crystal, space group, method, remark, "Drude ħω_p (rms average over x, y and z) [eV]"
ZrWC, P3m1, PBE, doubtful, 1.501